First-principles data

We ran PBEsol on Au2Pd6Mn in No. 12 and found that its a-axis length is 8.743 Å, its cell length b is 3.921 Å, its lattice parameter c is 8.265 Å, its density ρ is 13.40 g/cm3, its average distance from each atom to its closest neighbor is 2.737 Å and its lattice parameter β (conventional cell) is 108.0 degrees.